B3LYP-D4/C-PCM run on second transition state in the aqueous cleavage of the B-O bond of B(OH)2-OSi(OH)3 (a cluster model of borosilicate glass) by H3PO4, 1 further explicit water, etchant at 1 mol/L, associative path; at this point: B-O breaks and H transfer finished: distance between the central B and the leaving O = 1.610 Å, magnitude of the imaginary frequency ν‡ = 532 1/cm
ωB97X-D3(BJ) run on the product complex of the gas-phase ligand exchange Rh(hfac)(CO)2 + BH3 → RhH(CO)2 + BH2OC(CF3)(CHC(CF3)(O)), singlet; hfac: hexafluoroacetylacetonate finished: B-O internuclear distance for the bond formed in going from reactants to products = 1.53 Å, boron-oxygen bond order from Mayer analysis for the bond that the reaction forms = 1.52